Simulation summary

compound & system & functional & remark & result \\
\hline
gallium zinc oxide (amorphous, 1 Ga per 5 Zn) & Zn atom (neighbours O at 1.99, 2.01, 2.02 and 2.02 Å; H at 1.83 Å; nearest metal Ga at 2.94 Å; 1.83 Å from the defect) at interstitial H (charge 0; as H on metal; nearest metals Zn at 1.7 Å, Zn at 1.8 Å, Zn at 3.0 Å, Zn at 3.1 Å and Zn at 3.3 Å) & HSE06 on r2SCAN geometries & a learned potential made the glass; the isotropic part lacks core polarization; this form is never the stable one in HSE06 & isotropic ⁶⁷Zn hyperfine coupling constant -48.9 MHz; smallest-magnitude principal value of the ⁶⁷Zn hyperfine tensor -37.2 MHz; principal ⁶⁷Zn HFCC (middle in magnitude) -48.8 MHz; ⁶⁷Zn hyperfine coupling Azz (largest-magnitude principal value) -60.8 MHz \\
a-Ga2O3 & Ga atom (bonded to 4 O; 3.61 Å from the defect) at interstitial H (charge +1; as a hydroxyl; nearest metals Ga at 2.4 Å, Ga at 2.5 Å, Ga at 2.5 Å, Ga at 2.7 Å and Ga at 2.8 Å) & LAK on r2SCAN geometries & such values missed their lab check; a learned potential made the glass & ⁷¹Ga NMR quadrupolar coupling parameter C_Q -28.5 MHz \\
melt-quenched amorphous InGaZnO4 (quench rate 270 K/ps) & O atom (bonded to 3 In and 1 Zn at 2.05 to 2.45 Å), melt-quench model no. 6, without defects & LAK on r2SCAN geometries & such values missed their lab check; a learned potential made the glass & oxygen-17 quadrupolar coupling C_Q 2.22 MHz \\
few-layer MoSe2 (4 layers, stacking order AbA CaC AbA BaB) & bottom-up stacking notation, uppercase anions & HSE06 on r2SCAN+rVV10 geometries & not checked against measurements & atom-averaged electrostatic potential of layer 2 minus that of layer 1 (counting from the bottom) 52.5 mV; atom-averaged electrostatic potential of layer 3 minus that of layer 2 (counting from the bottom) -45.9 mV; atom-averaged electrostatic potential of layer 4 minus that of layer 3 (counting from the bottom) -8.7 mV \\